Computed values

| formula | space group | system | method | result |
|---|---|---|---|---|
| Nb<sub>2</sub>Te<sub>2</sub>S(10-1) surface | #11 | - | RPBE | hydrogen adsorption energy calculated with the RPBE functional 0.47 eV |
| SrIn<sub>2</sub>O<sub>4</sub> (strontium indate) | #62 | Cr<sub>In</sub> center | the study of a defect (r2SCAN, against HSE06's band edges) | E<sub>f</sub>(defect) at E<sub>F</sub> = (E<sub>V</sub> + E<sub>C</sub>)/2 for the most favorable chemical potentials 0.32 eV |